Calculated properties

phonons at Γ and the response to a field (r²SCAN) run on rhombohedral Bi6UO12 (space group R-3, #148), temperature: 900, bands: hse06, carriers: electrons, doping: 19 finished: AMSET input static dielectric constant ε0 = 23.5, effective polar-optical-phonon (POP) energy = 49 meV
phonons at Γ and the response to a field (r²SCAN) run on Na6LaBi3 (space group R-3m), temperature: 900, bands: hse06, carriers: electrons, doping: 19 finished: AMSET input static dielectric constant ε0 = 26.8, effective polar-optical-phonon (POP) energy = 15 meV
phonons at Γ and the response to a field (r²SCAN) run on tetragonal CdAsP (space group P4_12_12, #92), temperature: 600, bands: hse06, carriers: electrons, doping: 19 finished: AMSET input static dielectric constant ε0 = 11.3, effective polar-optical-phonon (POP) energy = 21 meV
phonons at Γ and the response to a field (r²SCAN+rVV10) run on tetragonal BeSnSb2 (space group I-42d, #122) finished: AMSET input static dielectric constant ε0 = 15.0, effective polar-optical-phonon (POP) energy = 17 meV
phonons at Γ and the response to a field (r²SCAN) run on stannite-type Ag2ZnGeS4, temperature: 900, bands: hse06, carriers: holes, doping: 19 finished: AMSET input static dielectric constant ε0 = 9.4, effective polar-optical-phonon (POP) energy = 33 meV
phonons at Γ and the response to a field (r²SCAN) run on half-Heusler TiCoAs, temperature: 300, bands: hse06, carriers: holes, doping: 19 finished: AMSET input static dielectric constant ε0 = 28.1, effective polar-optical-phonon (POP) energy = 44 meV
phonons at Γ and the response to a field (r²SCAN+U) run on Tl3Ni4InO14 (space group R-3m), temperature: 900, bands: hse06, carriers: electrons, doping: 19 finished: AMSET input static dielectric constant ε0 = 19.7, effective polar-optical-phonon (POP) energy = 34 meV
phonons at Γ and the response to a field (r²SCAN+rVV10) run on hexagonal ZrI2 (space group P6_3/mmc, #194), temperature: 600, bands: hse06, carriers: holes, doping: 19 finished: AMSET input static dielectric constant ε0 = 11.5, effective polar-optical-phonon (POP) energy = 28 meV
phonons at Γ and the response to a field (r²SCAN) run on orthorhombic TlAu2InTe4 (space group I222, #23), temperature: 600, bands: hse06, carriers: holes, doping: 19 finished: AMSET input static dielectric constant ε0 = 13.4, effective polar-optical-phonon (POP) energy = 12 meV
phonons at Γ and the response to a field (r²SCAN) run on rhombohedral MgTe (space group R-3m, #166), temperature: 900, bands: hse06, carriers: electrons, doping: 19 finished: AMSET input static dielectric constant ε0 = 20.1, effective polar-optical-phonon (POP) energy = 31 meV
phonons at Γ and the response to a field (r²SCAN) run on SnGeTe2 (space group Cm), temperature: 900, bands: hse06, carriers: holes, doping: 19 finished: AMSET input static dielectric constant ε0 = 79.6, effective polar-optical-phonon (POP) energy = 17 meV
phonons at Γ and the response to a field (r²SCAN) run on tetragonal HgAl2GeAs4 (space group I-42m, #121), temperature: 600, bands: hse06, carriers: electrons, doping: 19 finished: AMSET input static dielectric constant ε0 = 14.7, effective polar-optical-phonon (POP) energy = 24 meV
phonons at Γ and the response to a field (r²SCAN+rVV10) run on rhombohedral BiInSi2Te6 (space group R3, #146), temperature: 900, bands: hse06, carriers: electrons, doping: 19 finished: AMSET input static dielectric constant ε0 = 21.1, effective polar-optical-phonon (POP) energy = 15 meV
phonons at Γ and the response to a field (r²SCAN+U) run on CuAuO2 (space group P21/c), temperature: 600, bands: hse06, carriers: electrons, doping: 19 finished: AMSET input static dielectric constant ε0 = 14.8, effective polar-optical-phonon (POP) energy = 22 meV
phonons at Γ and the response to a field (r²SCAN) run on tetragonal Ag2AlBTe4 (space group I-4, #82), temperature: 900, bands: hse06, carriers: electrons, doping: 19 finished: AMSET input static dielectric constant ε0 = 10.5, effective polar-optical-phonon (POP) energy = 22 meV
phonons at Γ and the response to a field (r²SCAN+rVV10) run on B-V2O5, temperature: 900, carriers: electrons, doping: 19 finished: AMSET input static dielectric constant ε0 = 83.6, effective polar-optical-phonon (POP) energy = 78 meV